DFT results

formula  symmetry  functional  energy offset between the first and second valence bands [eV]
rhombohedral Rb₄PbBr₆  R3̄c  r2SCAN+rVV10  0.00
tetragonal Cs₃O(NO₂)  I4cm  DFT-r2SCAN  0.05
monoclinic Ca₂TmTaO₆  P2₁/c  DFT-r2SCAN  0.00
monoclinic Pb₂Bi₂O₇  Cm  DFT-r2SCAN  0.40